Simulation summary

A 2D sheet of monoclinic ordered Hf0.5Ti0.5Te2 (P2/m) (1 layer thick) was studied in rVV10, where its formation energy equals -0.57 eV per atom.

Within rev-vdW-DF2, tetragonal BaZn2AlSn (I4mm) (remark: doubtful: it includes the strain energy of another functional's geometry) is found to have a formation energy of -0.37 eV per atom.

Within mBEEF, SnGeTe2 (Cmcm) (remark: doubtful: it includes the strain energy of another functional's geometry) is found to have a formation energy of -0.04 eV per atom.

Within PBEsol, tetragonal TiCoPtGa (I-4m2) is found to have a formation energy of -0.70 eV per atom.

Within vdW-DF2, Ta4NbMo5 (P4/mmm) (remark: doubtful: it includes the strain energy of another functional's geometry) is found to have a formation energy of -0.12 eV per atom.

Within MS0, orthorhombic Y2NiPdAs2 (Pmc2_1) (remark: doubtful) is found to have a formation energy of -1.19 eV per atom.

monoclinic Ti3RhCo4Ir4 (P2/m) was studied in mBEEF (remark: doubtful: it includes the strain energy of another functional's geometry), where its formation energy equals -0.58 eV per atom.

Within PET-OMat-S (machine-learned potential), Ta3Ti2Ru7 (P-3m1) is found to have a formation energy of -0.17 eV per atom.